compound  space group  system  experiment  method  remark  result
SrYbBe₄N₄  I422  -  -  HSE  -  E_form -1.1 eV/atom
Sr₂InRuO₆  Cm  -  -  r²SCAN  -  E_form -2.2 eV/atom
NaBa2Sc2Os6Si6  I4/mmm  -  -  r²SCAN  -  atomic volume 21 Å^3/atom
(311)-oriented LiCu₃TiS₄ surface  P4̄3m  -  -  r²SCAN  -  γ_surf 0.7 J/m²
cubic BaZrO3  Pm-3m  (110) surface  -  r²SCAN  -  γ_surf 1.4 J/m²
Ti5Ru8Ge3  Pm-3m  (100) surface  -  r²SCAN  -  vacuum work function 3.6 eV
CaSn₂As₂  R3̄m  -  -  r2SCAN+rVV10  -  atomic volume 26 Å^3/atom
SiS  Pnma  no spin  SiS (phase not stated): density 1.853 g/cm³ (288 K)  r2SCAN+rVV10  -  mass density 2.59 g/cm^3; cohesive energy of the solid 4.06 eV/atom; electronic density of states at the Fermi level N(EF) 0.023 per eV per atom
Ag₃₂SbO₁₆N₁₅S₈  P1  -  -  r²SCAN  -  mass density 6.34 g/cm^3; formation energy with respect to competing phases 415 meV atom⁻¹; cohesive energy of the solid 3.29 eV/atom
Zn29In2O32  Amm2  -  -  r²SCAN  -  G 42 GPa; Young's modulus E 115 GPa
(110)-oriented W₃Ir₂ZnC surface  Fd3̄m  -  -  GGA-PBEsol  -  γ_surf 2.7 J/m²
Sn₃O₂F₂  Fdd2  -  -  HSE  -  calculated minimum direct energy gap 2.67 eV; calculated fundamental gap including spin–orbit effects 1.72 eV
Rb2Bi2Hf3S10  P42/m  -  -  r2SCAN+rVV10  -  net magnetic moment μ 0.0 μ_B/atom
CsHf2OTe2  P4/mmm  -  -  r2SCAN+rVV10  -  mass density 7.75 g/cm^3; formation energy with respect to competing phases 97 meV atom⁻¹; cohesive energy of the solid 5.31 eV/atom; electronic density of states at the Fermi level N(EF) 0.21 per eV per atom
(0001)-oriented InSnNb₂S₄ surface  P3̄m1  -  -  r2SCAN+rVV10  -  γ_surf 0.2 J/m²
CsTi₅O₈  P1  -  -  r²SCAN  -  mass density 4.55 g/cm^3; formation energy with respect to competing phases 53 meV atom⁻¹; cohesive energy of the solid 6.32 eV/atom
ScTa₃N₆  C2/m  -  -  r²SCAN  -  atomic volume 14 Å^3/atom
Hf₃Zr₉O₄  R32  interstitial He (Heᵢ)  -  r²SCAN  in a cell of 16 atoms  interstitial helium binding energy -2.41 eV; volume change on inserting one He atom 5.2 Å3
fcc actinium  -  -  -  r²SCAN  -  net magnetic moment μ 0.0 μ_B/atom
BiTi₆S₁₃Cl  R3  -  -  optB88-vdW  -  mass density 3.32 g/cm^3; formation energy with respect to competing phases 75 meV atom⁻¹
(210)-oriented TaGe surface  P2₁3  -  -  r²SCAN  -  γ_surf 2.1 J/m²
KBaSnNbO₆  F4̄3m  -  -  r²SCAN  -  calculated energy gap 3.8 eV
tin(IV) sulfide  Imma  -  -  r2SCAN+rVV10  -  atomic volume 24 Å^3/atom
BaTiN₂  P3₁21  -  -  r²SCAN  -  E_form -1.5 eV/atom
B1 tantalum monocarbide  -  -  linear thermal expansion coefficient 6.7 10⁻⁶/K (cubic)  r2SCAN, quasi-harmonic to first order  -  average linear CTE at 300 K (r2SCAN) 6.0 10⁻⁶/K; mean linear CTE (300–1000 K, r2SCAN) 7.1 10⁻⁶/K; average Grüneisen parameter at 300 K (r2SCAN) 2.14; (∂P/∂T)_V at 300 K (r2SCAN) 5.99 MPa/K
niobium subcarbide  P3̄m1  -  -  r2SCAN+rVV10  -  atomic volume 14 Å^3/atom
HgZn3Be8Se12  Cm  -  -  r2SCANh  -  E_form -0.9 eV/atom
AgGa₅Se₈  P1  -  -  HSE  -  calculated energy gap 1.6 eV
CeBN₂  R3̄c  -  -  r²SCAN  -  bulk modulus 145 GPa
AgInGeS₄  I4̄  -  -  r²SCAN  -  mass density 4.27 g/cm^3; formation energy with respect to competing phases -2 meV atom⁻¹; cohesive energy of the solid 3.50 eV/atom
La2PbBi  Cmcm  (010) surface  -  r²SCAN  on the La side of (010), next to La  DFT-r2SCAN energy of side-by-side NH₃ dissociation products -1.46 eV
FrNb₃O₆  R3̄  -  -  r2SCAN+rVV10  -  E_form -2.6 eV/atom